{"formula": "Se4 Sr1 Y2", "sg": "Cmcm", "xc": "r2SCAN+rVV10", "shear elastic modulus [GPa]": 29.8, "Young's modulus of elasticity [GPa]": 76.4, "ν": 0.28, "volumetric mass density [g/cm³]": 4.99, "bulk modulus of elasticity [GPa]": 58.8, "universal anisotropy": 0.38, "lab value": "Se4 Sr1 Y2 (CaFe2O4 type, Pnma): density = 5 g/cm³ (X-ray density)"}
{"formula": "At3 Fr1 Ge1", "sg": "R3m", "xc": "r2SCAN+rVV10", "ΔHf [eV/atom]": -0.74}
{"formula": "Au1 Ba1 P1 Pd2", "sg": "P4/nmm", "xc": "r2SCAN", "ρλ along the worst axis [×10⁻¹⁶ Ω m²]": 37.1}
{"formula": "Na2PdSeS", "sg": "Cmc21", "xc": "r2SCAN shifted to the HSE06 gap", "refractive index na at 589 nm": 3.42, "refractive index along the b axis at 589 nm": 2.47, "c-axis refractive index at 589 nm": 2.82}
{"formula": "Al9 Nb2 Y3", "sg": "Immm", "xc": "r2SCAN", "PDOS(EF) of yttrium 4d orbitals per eV per atom of Y": 0.67, "PDOS(EF) of niobium 4d orbitals per eV per atom of Nb": 1.16, "PDOS(EF) of aluminum 3p orbitals per eV per atom of Al": 0.19}
{"formula": "Eu2AgSi3", "sg": "Fddd", "xc": "r2SCAN", "ωp [eV]": 1.22, "root-mean-square Fermi velocity [×10⁵ m/s]": 1.67, "figure of merit ρ0λ [×10⁻¹⁶ Ω m²]": 62.3, "smallest intraband plasma frequency [eV]": 0.92, "highest plasma frequency ωp in any direction [eV]": 1.40, "electrical resistivity times electron mean free path (ρ·λ) for transport along the best axis [×10⁻¹⁶ Ω m²]": 49.5}
{"formula": "ZrNi2Ga3", "sg": "P6/mmm", "xc": "r2SCAN", "shear elastic modulus [GPa]": 86.5, "Young's modulus of elasticity [GPa]": 219, "ν": 0.26, "volumetric mass density [g/cm³]": 8.05, "bulk modulus of elasticity [GPa]": 153, "universal anisotropy": 0.09}
{"formula": "BaPt(CN)4·4H2O", "sg": "C2/c", "xc": "r2SCAN+rVV10", "electron band mass [m_0]": 0.43}
{"formula": "Cu1 Pt12 Zn3", "sg": "P4/mmm", "xc": "r2SCAN", "ε1 at 633 nm": -13, "absorptive part ε2 of the complex permittivity for 633 nm light": 22}
{"formula": "Ag1 La2 Zn2", "sg": "P4/mbm", "xc": "r2SCAN", "N(EF) [per eV per atom]": 0.81}
{"formula": "Ba4 Bi1 Br1 Te2", "sg": "I4/mmm", "xc": "r2SCAN+rVV10", "closest Ba–Bi contact distance [Å]": 3.43, "closest Ba–Br contact distance [Å]": 3.49, "closest Ba–Te contact distance [Å]": 3.49}
{"formula": "C14H12INTe", "sg": "P-1", "xc": "r2SCAN+rVV10", "ΔHf [eV/atom]": 0.00}